crystal & space group & system & theory & remark & result \\
\hline
bare β-Si3N4(10-10) & - & Hf atom (bonded to 4 Cl, and to 2 N of the surface) of intact adsorbed HfCl4, coverage 0.76 per nm² & PBEsol ΔSCF on r2SCAN+rVV10 geometries & not checked against measurements; partly dissociated, with a bond stretched by over 18%; at best metastable, as a reacted form is lower; less sure, as electrons probably drifted into a level that the hole pulls down; less sure for a transition metal in a compound & XPS chemical shift of Hf 4f7/2 vs. Hf bonded to 4 Cl in HfCl4(g) -0.25 eV \\
non-crystalline In–Ga–Zn oxide with [In]:[Ga]:[Zn] = 5:1:6 & - & O atom (bonded to 2 In and 2 Zn; 3.61 Å from the defect) at interstitial H (charge +1; as a hydroxyl; nearest metals Zn at 2.4 Å, Ga at 2.5 Å, In at 2.7 Å, In at 2.7 Å and In at 3.0 Å) & HSE06 on r2SCAN geometries & such values missed their lab check; a learned potential made the glass; includes a lasting rearrangement of the glass; the sign means little, as η is near 1 & ¹⁷O quadrupolar coupling constant C_Q 1.30 MHz \\
(Li, Si)-codoped GaN in the rocksalt structure (12.5% and 25% of cation sites, respectively) & - & zero stress, one Ga30Si12Li6N48 special quasirandom structure (SQS) & r²SCAN & not checked against measurements & a 4.163 Å \\
adsorbed Au monomer on Ru(0001) stretched biaxially by 3% & - & - & transition-state theory on PBEsol with r2SCAN+rVV10's prefactor & not checked against measurements; only a scale, as the barrier is under 3 kT & adatom hop rate per path along the easy diffusion direction at 250 °C 6.1e+10 s⁻¹; adatom hop rate per path along the easy diffusion direction at 400 °C 1.2e+11 s⁻¹ \\
SiH3SiHSiH3 adsorbed on Ru/Si-terminated CsCl-type RuSi(110) precovered with 2.1 tmm per nm² & - & 0.97 nm² cell, tmm: trimethylenemethane & RPBE//rev-vdW-DF2 & the same calculation in rev-vdW-DF2 missed its lab check on clean surfaces; the surface itself rearranges; a bond is so stretched that an adsorbate may be little more than its pieces; the layer rearranges into a higher form than its reference, and a lower one may exist & energy of formation from SiH4(g) and H2(g) -0.83 eV \\
bare β-Ga2O3(010) & - & surface O atom (bonded to 2 Ga, and to C of the adsorbate; 0.1 Å above the adsorbate-free surface's top heavy atom) beside intact adsorbed Mo(CO)6, coverage 0.73 per nm² & r2SCAN ΔSCF on r2SCAN+rVV10 geometries & its lab check passed, but had no case like this; the surface is metastable, as it has a lower form & binding energy Eb of the oxygen 1s level with respect to the vacuum level of the surface without adsorbates (calibrated to one measured line) 538.34 eV; binding energy offset of the oxygen 1s photoemission peak from the substrate's own peak 1.99 eV; O 1s initial-state shift vs. the substrate line 2.07 eV; ΔBE_final(O 1s) vs. substrate peak -0.08 eV \\
N_i beneath the ferromagnetic Co(0001) surface & - & least tightly bound of 5 adsorbed N per cell (10.5 per nm²), incorporated at its most favorable site 2.15 to 4.3 Å into the slab, with the others kept on the surface & rev-vdW-DF2 & - & N height above the topmost atoms of the clean surface -2.87 Å; shortest d(N–Co) 1.82 Å; distance between N and its nearest N neighbour in the adsorbed layer 4.35 Å; N Bader charge -1.06 e; ΔM_slab -10.1 μ_B \\
short-circuited TaN(111)/Hf0.5Zr0.5O2(001)/TaN(111) capacitor with a polar Pca2_1 film and Ta-terminated electrodes & - & 8 cation planes thick, ordered alloy, rock-salt TaN strained to fit the film, abrupt single-domain model, polarization counted from cubic fluorite, with 1/2 O removed and 1/2 N added for each outermost cation at its top interface, polarized toward the top interface, at the interface that the polarization points toward & r2SCAN+rVV10 & not checked against measurements; an electrode reconstructed; the film reconstructed here & maximum vertical offset Δz of the film's O from its outermost cations (positive toward the electrode) 1.45 Å \\
HfO2 & Pca21 & Si on Hf's site next to Si on Hf's site, charge -2, C1 symmetry, local vibrational mode: the 3rd highest of 7 & r²SCAN & its lab check passed, but had no case like this & harmonic isotope shift for ²⁸Si → ³⁰Si at both Si atoms of the defect -6.5 1/cm \\
NbSi2 & P6222 & C40 structure, in tension along [0001], other stresses relaxed & PBEsol & - & true stress at 15% tensile strain 35.1 GPa \\
C in place of Si close to the boundary between the SiO2 film and the 4H-SiC(11-20) substrate & - & 2.1 Å from interface 2 in a-SiO2, coordinated by 4 O & r²SCAN & one site in one model; includes a wider rearrangement of the stack; its rebonding leaves an atom further out short of a bond; involves a charge that breaks a bond of the interface's own; not converged with the cell's size; its depth differs with its charge; the same calculation in HSE06 missed its lab check & effective U for charge state -1 0.86 eV \\
amorphous ternary oxide containing indium and gallium in a mole ratio of 2 to 1 & - & O atom (bonded to 2 In and 1 Ga; 2.72 Å from the defect) at an O vacancy with one H 2.8 Å away (charge -1; as H on metal; the missing O was bonded to 2 In and 2 Ga; the metals nearest to the vacant site are In at 1.8 Å, Ga at 1.9 Å, In at 2.2 Å, Ga at 2.5 Å and Ga at 3.6 Å) & r²SCAN & such values missed their lab check; a learned potential made the glass; metals trap two of the electrons, and in HSE06 such forms are almost never as stable as charge +1; includes a lasting rearrangement of the glass & ¹⁷O quadrupolar coupling constant C_Q 3.71 MHz; asymmetry ηQ of the quadrupole coupling tensor 0.50 \\
bixbyite yttria & - & Ca-Hf pair (CaY–HfY), energetically preferred configuration in each charge state & DD-r2SCAN & not checked against measurements & (0/+1) CTL above the VBM 1.13 eV; dε(+1/0)/dP, referenced to the VBM -9 meV/GPa; pressure coefficient of EC − ε(+1/0) 38 meV/GPa \\
HfSiO4 & I41/amd & N on O's site next to P on Si's site, charge -1, spin 1/2, about C1 symmetry, nucleus: O with 1 Si at 1.61 Å and 2 Hf at 2.18 to 2.19 Å, 2.19 Å from the atom with the most spin, the higher in isotropic coupling's size of 2 such & PBEsol on HSE06 geometries & this charge is never the stable one; not a gapped ground state in this method; the sign means little, as η is near 1 & quadrupolar coupling constant χ of oxygen-17 -2.47 MHz \\
amorphous In-Zn oxide (In:Zn = 1:2) & - & O atom (bonded to 2 In and 2 Zn; 2.83 Å from the defect) (the higher in coupling of 2 such) at an O vacancy holding one H (charge -1; as H on metal; the missing O was bonded to 1 In and 3 Zn; nearest metals Zn at 1.9 Å, Zn at 2.1 Å, In at 2.3 Å, Zn at 2.4 Å and Zn at 2.8 Å) & LAK on r2SCAN geometries & such values missed their lab check; a learned potential made the glass; it may ionize in a larger cell; metals trap two of the electrons, and in HSE06 such forms are almost never as stable as charge +1 & ¹⁷O quadrupolar coupling constant C_Q 2.60 MHz \\
Mg diffusion along the coincidence interface of Cu(111) with Ta-terminated WC-type TaN(0001) & - & matched at 4:3 surface cells, rotated by 30°, TaN strained by -0.6% and -0.6% & PBEsol & the same calculation in r2SCAN missed its lab check; an idealized interface & Mg_Cu–V_Cu pair migration barrier along [-101] 0.96 eV; Mg_Cu–V_Cu pair migration barrier along [1-21] 0.96 eV \\
α-Al2O3(0001) fluorinated with 5.1 nm⁻² terminal F and 5.1 nm⁻² bridging F & - & recoil ejection of F from the surface, single recoil event of 14.99 eV, F knocked outward at 0° to the surface normal, starting 2.33 Å below the highest atom, 3 F-Al bonds to the substrate, 1.37 nm² supercell at 0 K & r2SCAN molecular dynamics & - & outward normal displacement of F at t = 4.41 fs 0.54 Å; outward normal displacement of F at t = 9.07 fs 1.07 Å; outward normal displacement of F at t = 13.39 fs 1.52 Å; outward normal displacement of F at t = 19.45 fs 2.03 Å; outward normal displacement of F at t = 26.44 fs 2.52 Å; outward normal displacement of F at t = 35.99 fs 3.06 Å \\
inward diffusion of B at the Ni-terminated δ-Ni2Si(100) surface & - & axes b < a < c, 1.9 B atoms/nm², from its most stable site on the surface to that up to 2.15 Å deep & RPBE on rescaled rev-vdW-DF2 geometries & not checked against measurements & overall energy barrier without zero-point correction 0.64 eV \\
C_Ti in TiSi(210) (Si/Ti-terminated, site depth 5.1 Å) & - & axes labelled so that b < c < a, relaxed C sits off its lattice site & rev-vdW-DF2 & - & C height above the topmost atoms of the clean surface -6.23 Å; C offset from the lattice site 1.47 Å; shortest d(C–Si) 2.00 Å; shortest d(C–Ti) 2.20 Å; C Bader charge -2.10 e; maximum displacement of the host atoms 0.57 Å \\
diamond cubic silicon & Fd-3m & Re interstitial defect (Re_i), charge 0, spin 1/2, about D2 symmetry, nucleus: Si with 4 Si at 2.35 to 2.39 Å and 1 Re at 2.72 Å, 2.72 Å from the atom with the most spin, mean of 2 alike, the higher in axial coupling's size of 2 such & PBEsol on HSE06 geometries & not a gapped ground state in this method; rough, as it's sensitive to the k-mesh; the isotropic part lacks core polarization & A_iso(²⁹Si) 4.05 MHz; axial spin-dipolar term b of the ²⁹Si A-tensor (A∥ = a_iso + 2b) -0.11 MHz \\
Zn-O bond-breaking step in the etching of In, Ga, Zn or Sn oxide (e.g. IGZO or ITO, modeled by the Zn(OH)(H2O)2-OZn(OH)(H2O)2 cluster) by aqueous H2PO4⁻ & - & 3 extra explicit H2O, [etchant] = 1 M, incoming ligand coordinates to the metal first & ωB97M-V/SMD//B3LYP-D4 & this method missed its lab check; in ωB97M-V/SMD it lies below a neighboring minimum, so is no barrier from that side; includes the metal's uptake of water; the metal may hold too few waters; forms with a further bridge, which can be much lower, were left out & ΔG of TS2 vs. separated reactants (H transfer, 25 °C) -35.1 kJ/mol \\
tantalum monocarbide & Fm-3m & Fe impurity, rich limits from the elemental reference phases or the onset of spontaneous vacancy formation, neglecting secondary compound phases & PBEsol on r2SCAN geometries & the same calculation in r2SCAN missed its lab check & Q (V_Ta mechanism, equilibrium, Ta-rich, from the most stable site) 7.72 eV; equilibrium activation energy Q for diffusion via C vacancies in the Ta-rich limit, measured from its lowest-energy site 3.35 eV; equilibrium activation energy Q for diffusion via Ta vacancies in the C-rich limit, measured from its lowest-energy site 7.29 eV; Q (V_C mechanism, equilibrium, C-rich, from the most stable site) 4.63 eV \\
CH3NH* → CH3N* + H* step on a η2-CuAl(001) slab with Al/Cu termination, Miller indices referred to axes b < c < a & - & - & harmonic transition-state theory on rev-vdW-DF2 & this method missed its lab check on barriers & log10 k_fwd (s⁻¹) at 200 °C 0.1; log10 k_fwd (s⁻¹) at 300 °C 2.5; log10 k_fwd (s⁻¹) at 400 °C 4.2; log10 of the reverse rate constant in s⁻¹ at 300 °C, per site at unit coverages 6.5 \\
N migration toward the Si-terminated (021) face of ZrSi2 from below & - & c < a < b, 4.9 N nm⁻² adsorbed layer with 3 atoms per cell, most weakly bound atom from its lowest-energy site at depth 2.58 to 5.16 Å to its lowest-energy site at depth 0 to 2.58 Å, other atoms of the layer left on the surface & RPBE + harmonic transition-state theory on rescaled rev-vdW-DF2 geometries and vibrations & not checked against measurements; a lower route may have been missed & common logarithm of the first-order rate constant (s⁻¹) at 200 °C 7.7; common logarithm of the first-order rate constant (s⁻¹) at 300 °C 8.7; common logarithm of the first-order rate constant (s⁻¹) at 400 °C 9.3 \\